Computed values

Task: estimate the PBEsol0 result for a neutral Se-on-Te antisite in MgZnSeTe [R3m] (28-atom cell).
Answer: computed maximum gap around the Fermi energy 2.249 eV and computed energy gap between occupied and unoccupied states 2.249 eV